Computed values

* tetragonal LiMg4Cu4Ge4 (P-42m): r2SCAN+rVV10 transparency bandwidth above the lowest plasmon energy 0.00 eV, hyperbolic bandwidth 0.00 eV, chroma C* 23, lightness L* 62, redness (a*) -2, b* -23